DFT results

- NiCoIn<sub>2</sub>Sb<sub>2</sub> in #160, biaxially strained by -0.5% in the (10-10) plane: hybrid DFT (HSE06) calculated band-gap energy 0.00 eV
- Cu<sub>2</sub>La<sub>2</sub>I in #187, at the lattice parameters of La<sub>2</sub>Ni<sub>2</sub>I: HISS calculated band-gap energy 0.00 eV
- SnGe<sub>2</sub>N<sub>4</sub> in #74: rev-vdW-DF2 calculated band-gap energy 0.86 eV
- ordered Sn<sub>0.5</sub>Ge<sub>3.5</sub>C in #119, +2% (100) biaxial strain, out-of-plane dimension fixed: DFT (r2SCAN) calculated band-gap energy 0.00 eV